When Mg1 O5 V2 (Cmcm) is calculated with r2SCAN+DMFT at 600 K with no U on the anions, the photon energy at α = 5 × 10⁴ cm⁻¹ for an insulator in DMFT is 1.9 eV, the α_sol (200 nm insulator film, DMFT) is 36 %, the DMFT absorption coefficient at 633 nm is 6.3 per μm and the R(633 nm) from DMFT is 14 %.